First-principles data

Within GGA-PBEsol, orthorhombic ordered Sr0.5Ca0.5H2 (Pmc21) is found to have a transverse speed of sound in a polycrystal of 3.246 km/s and an elastic Debye temperature of 457.4 K.